Calculations on strontium fluoride (Fm-3m) (fluorite phase, (001)[100] shear deformation with the remaining strain components free to relax) with r²SCAN yield a bond length d of the most stretched F–F pair at a shear strain of 0% of 2.894 Å, a bond length d of the most stretched F–F pair at a shear strain of 1.4% of 2.895 Å, a bond length d of the most stretched F–F pair at a shear strain of 3.5% of 2.897 Å, a bond length d of the most stretched F–F pair at a shear strain of 7% of 2.904 Å, a bond length d of the most stretched F–F pair at a shear strain of 10.5% of 2.918 Å and a bond length d of the most stretched F–F pair at a shear strain of 14% of 2.936 Å.